DFT results

α-Al2O3(0001), initially bare, with O replaced by 2 Cl at 2.9 per nm², recoil ejection of AlCl from the surface, kick along the outward normal to the group fragment of 1 Al and 1 Cl as a whole with ligands that it shared with its neighbours, which has 3 Al-O and 1 Cl-Al bonds to the surface and whose Al lies 2.31 Å below the highest atom, 1.37 nm² cell at 0 K, one trajectory after a recoil of 22.56 eV by r2SCAN molecular dynamics => largest displacement in the slab (as the fragment of 1 Al and 1 Cl comes clear) 0.74 Å
Cl/GaAs(110) at a coverage of 1.5 atoms/nm² on the initially bare surface, recoil ejection of AsCl from the surface, kick along the outward normal to the group AsCl as a whole, which has 3 As-Ga bonds to the surface and whose As lies 1.99 Å below the highest atom, 1.35 nm² cell at 0 K, one trajectory after a recoil of 6.19 eV by r2SCAN molecular dynamics => largest displacement in the slab (as the AsCl comes clear) 1.18 Å
a-HfO2 with each replaced O exchanged for 2 F, 5.0 per nm², starting from the bare surface, recoil ejection of HfF5 from the surface, kick along the outward normal to the group HfF5 as a whole with ligands that it shared with its neighbours, which has 1 Hf-F and 4 F-Hf bonds to the surface and whose Hf lies 1.87 Å below the highest atom, 1.19 nm² cell at 0 K, one trajectory after a recoil of 13.05 eV by r2SCAN molecular dynamics (remark: a learned potential made the glass) => largest displacement in the slab (as the HfF5 comes clear) 2.49 Å
bare TiN(100) modified by 2:1 O-for-N replacement (1.4/nm²), recoil ejection of TiO from the surface, kick along the outward normal to the group TiO as a whole with ligands that it shared with its neighbours, which has 4 Ti-N and 4 O-Ti bonds to the surface and whose Ti lies 2.24 Å below the highest atom, 0.71 nm² cell at 0 K, one trajectory after a recoil of 12.45 eV by r2SCAN molecular dynamics => largest displacement in the slab (as the TiO comes clear) 1.10 Å
initially adsorbate-free Al(111) slab with F added at an areal density of 1.2 nm⁻², recoil ejection of AlF from the surface, kick along the outward normal to the group AlF as a whole, which has 6 Al-Al bonds to the surface and whose Al lies 1.69 Å below the highest atom, 0.83 nm² cell at 0 K, one trajectory after a recoil of 2.57 eV by r2SCAN molecular dynamics => largest displacement in the slab (as the AlF comes clear) 0.19 Å